Calculated properties

antipolar o-Hf0.75Zr0.25O2 (Pbca) with 3.12% Sr cation substitution compensated by 1.56% vacancies on the O sublattice (fully relaxed Hf23Zr8SrO63 supercell, one special quasi-random structure) was studied in r2SCAN+rVV10, where its mean Bader charge on Sr atoms equals 1.59 e, its mean Bader charge on Hf atoms equals 2.73 e, its mean Bader charge on Zr atoms equals 2.68 e and its mean Bader charge on O atoms equals -1.36 e.